Computed values

gaseous Fe(tfac)2, tfac: trifluoroacetylacetonato
functional: ωB97M-V//PBE0-D3(BJ)
triplet energy relative to the quintet: 55.8 kJ mol⁻¹